Q: What does DFT (PBEsol) give for Cr2LuO8Y (#119) (opposite spins on successive (001) layers)?
A: The net magnetic moment is 0.00 μB/atom.